Calculated properties

## Hg4CdS5 (P3m1, no. 156)
Stillinger-Weber (force field) results
elastic modulus C44: 24.37 GPa
isotropic Poisson ratio (VRH): 0.321
longitudinal sound velocity vl (polycrystalline): 3.809 km s⁻¹
shear sound speed (polycrystalline): 1.955 km s⁻¹
ΘD (elastic): 222.7 K